Bi1 Sb1 Se3 in Pmn21 was studied in HSE06 hybrid DFT, where its calculated direct band gap equals 0.80 eV. Within r2SCAN meta-GGA, Al1 F7 Ge1 in Imma is found to have an enthalpy of formation of -3.13 eV per atom.